Formula & Symmetry & Case & Functional & Magnetization M [μ_B/atom] \\
\hline
CoPtNi & #156 & +3% biaxial strain in the (11-20) plane & WC & 0.93 \\